Simulation summary

Formula; Space group; System; Theory; Magnetization M [Bohr magnetons per atom]
tetragonal VMnSr2O6; #123; under 4 GPa pressure; DFT (PBEsol); 0.27
tetragonal NiCoBi2O6; #99; -; DFT-LDA; 0.00
monoclinic Mn2LiNaTe4; #6; -; DFT (PBE); 1.01
HfZrTi2Se8; Pmm2; -; DFT (r2SCAN); 0.09